DFT results

According to PBEsol ΔSCF on r²SCAN+rVV10 geometries, a Se atom (in HSe; bonded to H, and to Ge of the surface) of reacted H2Se (split into HSe (on Ge) and H (on Ge)) on adsorbate-free Ge(100) with buckled Ge-Ge dimers in a p(2×2) arrangement (0.78 nm⁻² coverage) (remark: not checked against measurements; other products may be lower) has a Se 3d5/2 CLS relative to Se coordinated to 2 H in an isolated H2Se molecule of -3.42 eV.